Computed values

WMoGeSi3 (P4mm), +1.5% biaxial strain in the (001) plane; PET-MAD-S 1.6 (machine-learned potential); V/N 14.1 A^3/atom
GaAlSbAs (Pmm2); r2SCAN meta-GGA; V/N 25.9 A^3/atom